Calculated properties

* reaction Zr(N(CH3)2)3(Cp)* + H* → Zr(N(CH3)2)2(Cp)* + HN(CH3)2* on Si-terminated ZrSi2(021) (axes c < a < b): r2SCAN+rVV10//rev-vdW-DF2 (remark: this method puts whole depositions too far uphill) ΔE_rxn (species adsorbed separately) -1.16 eV
* PSG with a 1:8 P:Si atomic ratio (modeled as Si32P4O74), reaction P=O + H2 → P(H)-OH of one molecule with one P=O bond, at one 1.45 Å bond picked as typical, with the attacked P bonded to O at 1.45, O at 1.55, O at 1.58 and O at 1.58 Å, and the double bond's O to 1 P: rev-vdW-DF2 on r2SCAN+rVV10 geometries (remark: the same calculation in r2SCAN+rVV10 missed its lab check on reaction energies; the glass is a bond-switching model) reaction energy relative to the gas-phase molecule and the pristine glass (negative = exothermic) 0.65 eV
* vitreous CaMgSi2O6, reaction Ca-O + HF → Ca-F + H-O of one molecule with one Ca-O bond, at one 2.31 Å bond picked for a low transition state, with the attacked Ca bonded to 6 O, and the leaving O to 1 Si and 2 Ca at angles of 108° and 132° to the bond: r2SCAN on r2SCAN+rVV10 geometries (remark: the same calculation in r2SCAN+rVV10 missed its lab check on reaction energies; a learned potential made the glass; other bonds change too; the search is unsure in glasses with a metal; the molecule falls apart with no barrier; the attacked bond doesn't fully break) reaction energy relative to the gas-phase molecule and the pristine glass (negative = exothermic) -1.53 eV
* NH3* → NH2* + H* on Rh(211) already carrying 5.6 × 10¹⁴ Cl adatoms/cm², 1.07 nm² cell: optB88-vdW//rev-vdW-DF2 (remark: not checked against measurements) ΔE_rxn (species adsorbed separately) 0.69 eV
* Si3H8* dissociation to SiH3SiHSiH3* and H* on the Co/Si-terminated CoSi(100) surface at a preadsorbed Cl coverage of 8.5 nm⁻², 1.17 nm² cell: rev-vdW-DF2 (remark: not checked against measurements; the surface itself rearranges; it may split as it lands; the layer rearranges into a higher form than its reference, and a lower one may exist) ΔE_rxn (species adsorbed separately) 0.26 eV
* reaction Co(tmeda)Cl* + Al(C2H5)3Cl* → Co(tmeda)(C2H5)Cl* + Al(C2H5)2Cl* on Al/Co-terminated CoAl(110), tmeda: tetramethylethylenediamine: rev-vdW-DF2 (remark: this method puts whole depositions too far uphill; the program warned about an electronic state) ΔE_rxn (species adsorbed separately) 0.30 eV
* dissociation CH3CH2I* → C2H5* + I* on the Mo(110) surface precovered with 1.1 toluene molecules per nm², 1.75 nm² cell: r2SCAN+rVV10//rev-vdW-DF2 (remark: not checked against measurements) ΔE_rxn (species adsorbed separately) -2.36 eV
* dissociation of adsorbed SiF3I into adsorbed SiF2I and F on the Co/Si-terminated CoSi2(110) surface: optB88-vdW//rev-vdW-DF2 (remark: not checked against measurements) ΔE_rxn (species adsorbed separately) -0.79 eV
* Si(100)-(2×1) saturated with coadsorbed NH2 and H (one of each per dimer, NH2 in a same-side arrangement along the row), etch step (*Si)2(*SiH)Si(NH2) + HCl(g) → (*Si)2SiCl(NH2) + *SiH2 (HCl breaking the Si-Si dimer bond), 1.18 nm² cell: HSE06-D3(BJ)//r2SCAN+rVV10 with a ωB97M-V cluster correction (remark: not checked against measurements) product energy relative to the separated reactants -1.22 eV
* SiCl2-elimination step cyclo[C(CH3)(SiCl2)CHCHCHCH]* → (MeCp)* + SiCl2* on an Si-terminated HfSi(210) slab (cell axes ordered b < c < a): optB88-vdW//rev-vdW-DF2 (remark: not checked against measurements) ΔE_rxn (species adsorbed separately) -0.66 eV
* Ru(10-10) with 1.1 F per nm² on its terrace, etch step *Ru + *F → RuF(g) (the Ru is an adatom, and takes F from the terrace), 0.92 nm² cell: rev-vdW-DF2//r2SCAN+rVV10 (remark: not checked against measurements; its electronic state is in doubt; r2SCAN+rVV10's magnetism here may be an artefact) E_rxn to the adsorbed product state 0.14 eV, E(adsorbed product, lowest form found) − E(reactant state) -0.38 eV
* splitting of surface-bound Mo(NH3)(PF3)4 into surface-bound Mo(NH2)(PF3)4 and one hydrogen adatom on the (001) face of beta-Mo2N terminated by molybdenum and nitrogen: rev-vdW-DF2 (remark: this method puts whole depositions too far uphill) ΔE_rxn (species adsorbed separately) -1.74 eV
* the reaction Al(CH3)3* → Al(CH3)2* + CH3* on Al/Ni-terminated NiAl(110) precovered with 7.5 CH3 per nm², 0.94 nm² cell: optB88-vdW//rev-vdW-DF2 (remark: this method puts whole depositions too far uphill; the layer rearranges into a higher form than its reference, and a lower one may exist; an adsorbed state may be short-lived; the layer rearranges into a lower form than its reference; the layer has a lower arrangement that the search missed) ΔE_rxn (species adsorbed separately) 0.38 eV
* amorphous Si3N4 surface terminated with 4.3 NH2 and 4.3 NH per nm², etch step (*N)2SiF2 + HF(g) → (*N)SiF3 + *NH (HF breaking the Si-N back bond, with a neighbouring group of the surface as the proton's relay; once the site has reacted with 1 HF), at the Si that starts bonded to F at 1.59, F at 1.61, N at 1.73 and N at 1.75 Å, whose 1.73 Å bond breaks, 1.16 nm² cell: RPBE//r2SCAN+rVV10 (remark: not checked against measurements; its edge-sharing tetrahedra may be unusually reactive; one patch of a glass that a learned potential made; one site of one small amorphous model; the surface is metastable, as it has a lower form) product energy relative to the separated reactants 0.42 eV
* surface reaction H2O2(ads) → 2 OH(ads) on Ir(111) with 1.9 preadsorbed Cp ligands per nm², 1.61 nm² cell: RPBE//rev-vdW-DF2 (remark: not checked against measurements; the layer has a lower arrangement that the search missed) ΔE_rxn (species adsorbed separately) -2.39 eV
* otherwise clean GaP(110), reaction PH2* + H* → PH* + H2(g) (elimination from an adsorbed fragment; the group's H leaves with the other site's H, and its P atom bonds to that site) at two bonded surface atoms (Ga-PH2 and P-H), 1.25 nm² cell: RPBE//r2SCAN+rVV10 (remark: not checked against measurements; the surface rearranged as it relaxed) energy of reaction including desorption of the gaseous product 0.91 eV, ΔEr to the adsorbed state, before desorption 0.95 eV, desorption energy E_des of the gaseous product -0.04 eV
* hydrogen transfer from CH3C(O)CHCCH* to the Sc/Si-terminated ScSi(010) surface (c < a < b axis convention) to give CH2C(O)CHCCH* and H*: optB88-vdW//rev-vdW-DF2 (remark: not checked against measurements) ΔE_rxn (species adsorbed separately) 0.10 eV
* reaction Ni(iPr-amd)2* + H* → Ni(iPr-amd)* + HiPr-amd* on Si-terminated NiSi2(111), HiPr-amd: N,N'-diisopropylacetamidine, iPr-amd: N,N'-diisopropylacetamidinate: RPBE//rev-vdW-DF2 (remark: this method puts whole depositions too far uphill) ΔE_rxn (species adsorbed separately) -2.35 eV
* reaction ZrHCpCl2* + H* → ZrCpCl2* + H2* on Al-terminated D023-ZrAl3(110): r2SCAN+rVV10//rev-vdW-DF2 (remark: this method puts whole depositions too far uphill) ΔE_rxn (species adsorbed separately) 0.80 eV
* the reaction CHCHNH* → CHCHN* + H* on Al-terminated Ni2Al3(10-11): rev-vdW-DF2 (remark: not checked against measurements) ΔE_rxn (species adsorbed separately) 0.10 eV
* amorphous SiBCN with 8% H (modelled as Si28B24N54C8H10), reaction B-C + CH3OH → B-OCH3 + H-C of one molecule with one B-C bond, at one 1.42 Å bond picked for a low product, with the attacked B bonded to 1 N and 1 C, and the leaving C to 1 B and 2 Si at angles of 117° and 125° to the bond: rev-vdW-DF2 on r2SCAN+rVV10 geometries (remark: the same calculation in r2SCAN+rVV10 missed its lab check on reaction energies; the glass is a bond-switching model; this glass's gap and easiest reactions may be those of defects; the molecule splits at another bond first; the attacked bond doesn't fully break) reaction energy relative to the gas-phase molecule and the pristine glass (negative = exothermic) -2.22 eV
* reaction TaH2(NH3)Cp2* → TaH(NH3)Cp2* + H* on N-terminated ε-TaN(10-11): rev-vdW-DF2 (remark: this method puts whole depositions too far uphill; an adsorbate's ring lies on the surface, and has nearly left its metal) ΔE_rxn (species adsorbed separately) -0.53 eV
* bare α-Al2O3(1-102) slab, etch step *AlCl + HCl(g) → *AlCl-Cl + H (on 1 O) (HCl splitting its H-Cl bond; once the site has reacted with 1 HCl), 1.22 nm² cell: RPBE//r2SCAN+rVV10 (remark: not checked against measurements; other bonds change too) product energy relative to the separated reactants -0.77 eV
* amorphous SrTiO3, reaction Sr-O + H2 → Sr-H + H-O of one molecule with one Sr-O bond, at one 2.54 Å bond picked for a low transition state, with the attacked Sr bonded to 7 O, and the leaving O to 1 Ti and 3 Sr at angles of 100°, 104° and 146° to the bond: rev-vdW-DF2 on r2SCAN+rVV10 geometries (remark: the same calculation in r2SCAN+rVV10 missed its lab check on reaction energies; a learned potential made the glass; other bonds change too; the search is unsure in glasses with a metal; reducing the cations instead may be far more favourable; the attacked bond doesn't fully break) reaction energy relative to the gas-phase molecule and the pristine glass (negative = exothermic) 0.36 eV
* reaction Ti(N(CH3)2)Cp(NH)* + H* → TiCp(NH)* + HN(CH3)2* on N/Ti-terminated TiN(100): r2SCAN+rVV10//rev-vdW-DF2 (remark: this method puts whole depositions too far uphill) ΔE_rxn (species adsorbed separately) 0.75 eV
* the reaction AlF2* → AlF* + F* on Pt(111): r2SCAN+rVV10//rev-vdW-DF2 (remark: this method puts whole depositions too far uphill) ΔE_rxn (species adsorbed separately) 1.40 eV
* breakdown of Al(C2H5)F2 already adsorbed on Al/Ru-terminated RuAl(110) into AlF2* and C2H5*: RPBE//rev-vdW-DF2 (remark: this method puts whole depositions too far uphill) ΔE_rxn (species adsorbed separately) -0.16 eV
* SiH3CH3(ads) → SiH2CH3(ads) + H(ads) on C54 TiSi2(111) (Si termination, C6H6 precoverage 1.7 nm⁻²), 1.82 nm² cell: rev-vdW-DF2 (remark: not checked against measurements; an adsorbed state may be short-lived) ΔE_rxn (species adsorbed separately) -0.33 eV
* clean Si0.75Ge0.25(001)-(2×1) at the in-plane lattice constant of Si (−1.0% strain), reaction N (adatom) + Si (top layer) → N (top layer) + Si (adatom) (an adatom's exchange into the top layer), 2.36 nm² cell: RPBE//r2SCAN+rVV10 (remark: not checked against measurements; one random arrangement of the alloy) E_rxn 0.52 eV, ΔEr (product at best site found) 0.34 eV
* reaction MoF5* + SiI3* → MoF4* + SiFI3* on hexagonal MoSi2(10-11) with Si termination: r2SCAN+rVV10//rev-vdW-DF2 (remark: this method puts whole depositions too far uphill; the surface itself rearranges; an adsorbate has partly split) ΔE_rxn (species adsorbed separately) 0.66 eV
* cleavage of bromine from surface-bound MoO2Br, with MoO2 and Br both staying adsorbed, on Mo5Si3(110) terminated by silicon: r2SCAN+rVV10//rev-vdW-DF2 (remark: this method puts whole depositions too far uphill) ΔE_rxn (species adsorbed separately) 0.11 eV
* otherwise clean AlN(10-10) surface, reaction H* + H* → H2(g) (recombinative desorption) at two top atoms that face each other across a trough (Al-H and N-H), 1.23 nm² cell: r2SCAN+rVV10 (remark: not checked against measurements) energy change of reaction, final state = separated products 1.38 eV, reaction energy ΔE before by-product desorption, products adsorbed 1.10 eV, E_des of the gaseous product 0.28 eV